AgFeO8S2 (space group C2/m, No. 12) was studied in PBEsol, where its average of the 2 shortest interatomic distances from the Ag site equals 2.235 angstrom.